Calculations on a magnesium-on-silicon substitution neighboring an oxygen-on-carbon substitution in 4H-silicon carbide [P63mc] (4H polytype, charge +1, spin 1/2, on the hexagonal site of C and the quasi-cubic site of Si, about C1 symmetry, nucleus: Si with 4 C at 1.85 to 1.89 Å, 1.85 Å from the atom with the most spin, the lower in isotropic coupling's size of 2 such) with DD-PBE0 on HSE06 geometries (remark: the isotropic part lacks core polarization) yield a ²⁹Si isotropic hyperfine coupling constant of 24.8 MHz and an axial spin-dipolar term b of the ²⁹Si A-tensor (A∥ = a_iso + 2b) of 0.37 MHz.